Crystal	System	Theory	Remark	Result
Si-Ge bond oxidation in an aqueous medium with HO2⁻ as the oxidant (SiGe represented by a SiF3-Ge(GeH3)3 cluster)	3 extra explicit H2O, [etchant] = 1 M, multistep oxidation pathway	PBE0-D3(BJ)/SMD//B3LYP-D4	this method missed its lab check; the change with temperature is unreliable; another path, with a much lower barrier, may be taken instead; ωB97M-V's barriers for Ge and SiGe are far above those from measured etch rates	per-bond log10 TST rate (rate in s⁻¹) for 1 M etchant at T = 80 °C 7.2
NH3-assisted hydrolysis of the Si–Si bond in the silicon cluster model Si(SiH3)2(OH)-SiH3 in aqueous solution	3 more waters included explicitly, 1 mol dm⁻³ etchant, proceeds directly with no adduct	ωB97M-V/C-PCM//B3LYP-D4	this method missed its lab check; the change with temperature is unreliable	per-bond log10 TST rate (rate in s⁻¹) for 1 M etchant at T = 80 °C 1.6
H2O2/NH3(aq) oxidation of SiH3-H (Si-H bond)	extra explicit H2O: 3, etchant: 1 M and preassociated, oxidation: multistep	r2SCAN-D4/SMD//B3LYP-D4	this method missed its lab check; the change with temperature is unreliable	log10(k_Eyring/s⁻¹) per bond at 80 °C with 1 mol/L pre-associated etchant 2.0
aqueous cleavage of the Si-N bond of Si(OSi(OH)3)(OH)2-NHSiH3 (a cluster model of nitride with silica on it) by H3PO4 with H3O⁺	3 additional explicit water molecules, 1 M preassociated etchant, associative pathway	r2SCAN-D4/SMD//B3LYP-D4	this method missed its lab check; the change with temperature is unreliable; ωB97M-V's Si-N barriers are far below those from measured etch rates	log10(k_Eyring/s⁻¹) per bond at 80 °C with 1 mol/L pre-associated etchant 7.9; log10(k_Eyring/s⁻¹) per bond at 160 °C with 1 mol/L pre-associated etchant 6.4